When orthorhombic ordered Sc₄As₀.₅P₀.₅Bi₃ in Immm, orthorhombic is calculated with PET-MAD-S 1.6 (machine-learned potential), the energy of formation is -1.0 eV/atom.

When monoclinic LaY₂In₃Se₆ in C2/m, monoclinic is calculated with HSE06 hybrid DFT, the energy of formation is -1.5 eV/atom.

We ran N12 on Y3Au5 in P-62m (remark: doubtful: it includes the strain energy of another functional's geometry) and found that its energy of formation is -0.7 eV/atom.

We ran rev-vdW-DF2 on monoclinic Ba₃La₃AsP₂Se₃ in Cm, monoclinic (remark: doubtful: it includes the strain energy of another functional's geometry) and found that its energy of formation is -1.8 eV/atom.

We ran vdW-DF2 on monoclinic MnAg₄Au₄Cu₂ in Cm, monoclinic (remark: doubtful: it includes the strain energy of another functional's geometry) and found that its energy of formation is 0.2 eV/atom.

When orthorhombic Ti₆NbBi in Amm2, orthorhombic is calculated with DFT (PBEsol), the energy of formation is -0.1 eV/atom.

We ran DFT (PBEsol) on hexagonal K₃AgF₄ in P6₃/mmc, hexagonal and found that its energy of formation is -2.2 eV/atom.

We ran rVV10 on a two-dimensional (2D) nanosheet of monoclinic Bi₅SbS₃Te₆ in Cm, monoclinic (1L) and found that its energy of formation is -0.2 eV/atom.